Within DFT (r2SCAN), orthorhombic MoGeSi (Pnma, No. 62) ((001) in-plane biaxial strain of +2.4%) is found to have an electronic density of states near the Fermi level (within about 0.4 eV) of 0.098 states/eV per atom.
monoclinic Li₃Co₂NiO₆ (C2/m, No. 12) ((001) in-plane biaxial strain of +1.6%) was studied in DFT (PBEsol), where its electronic density of states near the Fermi level (within about 0.4 eV) equals 0.440 states/eV per atom, its spin polarization P close to the Fermi level equals 37.93 %, its largest on-site spin moment equals 0.836 μ_B, its elastic strain energy equals 3.150 meV/atom and its ⟨σ∥⟩ (tension positive) equals 4.197 GPa.
Within DFT (PBE), orthorhombic HfZr₂Ni₃ (Amm2, No. 38) is found to have an electronic density of states near the Fermi level (within about 0.4 eV) of 0.788 states/eV per atom.
Within RPBE, tetragonal IrCo₂Cu₂Al₁₀ (P4mm, No. 99) ((001) in-plane biaxial strain of +3%) is found to have an electronic density of states near the Fermi level (within about 0.4 eV) of 0.448 states/eV per atom, an elastic strain energy of 14.45 meV/atom and a ⟨σ∥⟩ (tension positive) of 4.766 GPa.
K3W4O12 (Im-3m) (at 4 GPa) was studied in DFT-LDA, where its electronic density of states near the Fermi level (within about 0.4 eV) equals 0.167 states/eV per atom.
tetragonal RuCo₂Ni₂Si₁₀ (I4mm, No. 107) was studied in DFT (PBE), where its electronic density of states near the Fermi level (within about 0.4 eV) equals 0.290 states/eV per atom.
Within RPBE, monoclinic Nb₃W₃C₂N₄ (Cm, No. 8) ((001) in-plane biaxial strain of +2.25%) is found to have an electronic density of states near the Fermi level (within about 0.4 eV) of 0.189 states/eV per atom.
Within DFT-LDA, hexagonal TaW₂Mo₂C₅ (P6̄m2, No. 187) (ordered P6̄m2 structure with 7% unlike-atom pairs) is found to have an electronic density of states near the Fermi level (within about 0.4 eV) of 0.297 states/eV per atom.
Within PBE+SOC, Ta2W2Se5Te3 (P3m1) (remark: doubtful: the average over energy may be far from the value at the Fermi level itself, and can even change the other way) is found to have an electronic density of states near the Fermi level (within about 0.4 eV) of 0.416 states/eV per atom.
Within RPBE, orthorhombic WCrO₄ (Cmmm, No. 65) (+1% [001] uniaxial strain) is found to have an electronic density of states near the Fermi level (within about 0.4 eV) of 0.192 states/eV per atom and a largest on-site spin moment of 2.660 μ_B.
Within r²SCAN+D3(BJ), Ta3Hf4VSi8 (Pmm2) is found to have an electronic density of states near the Fermi level (within about 0.4 eV) of 0.450 states/eV per atom.
orthorhombic NbReS₂Te₂ (Pmn2₁, No. 31) (+2.4% equibiaxial strain in (001), other strain components zero) was studied in DFT-LDA, where its electronic density of states near the Fermi level (within about 0.4 eV) equals 0.466 states/eV per atom, its elastic strain energy equals 15.65 meV/atom and its ⟨σ∥⟩ (tension positive) equals 4.749 GPa.